| Crystal | Space group | Case | Method | Result |
|---|---|---|---|---|
| NaCl-type SrS | - | +2.4% isotropic strain within the (110) plane | GGA-PBEsol | strain energy 8.990 meV/atom; average in-plane stress (σxx + σyy)/2 (tensile > 0) 2.392 GPa |
| YScSi2O7 | C2 | +1% uniaxial strain along [100] | PET-MAD-S 1.6 (machine-learned potential) | strain energy 0.883 meV/atom; applied uniaxial stress (σ > 0 for tension) 2.332 GPa |
| calcite-type ScBO3 | R-3c | +3.6% biaxial strain in the (0001) plane | MACE-MPA-0 (machine-learned potential) | strain energy 27.70 meV/atom; average in-plane stress (σxx + σyy)/2 (tensile > 0) 11.42 GPa |
| B2 AuZn | Pm-3m | -1.2% isotropic strain within the (001) plane | SevenNet-0 (machine-learned potential) | strain energy -0.269 meV/atom; average in-plane stress (σxx + σyy)/2 (tensile > 0) 0.210 GPa |
| tetragonal In2AlAs3 | I-4m2 | uniaxially strained by -3% along [110], zero transverse strain | GGA-PBEsol | strain energy 6.728 meV/atom; applied uniaxial stress (σ > 0 for tension) -2.734 GPa |
| Au5Sn | R32 | -0.8% biaxial strain in the (10-10) plane | MACE-MPA-0 (machine-learned potential) | strain energy 0.407 meV/atom; average in-plane stress (σxx + σyy)/2 (tensile > 0) -0.391 GPa |
| Y2Sc3N5 | C2/m | +1% biaxial strain in the (100) plane | GGA-PBEsol | strain energy 3.085 meV/atom; average in-plane stress (σxx + σyy)/2 (tensile > 0) 4.085 GPa |
| trigonal WMo2S6 | P3m1 | uniaxial strain ∥ [11-20]: +1% | PET-OMAD-S+D3(BJ) (machine-learned potential) | strain energy 1.085 meV/atom; applied uniaxial stress (σ > 0 for tension) 2.187 GPa |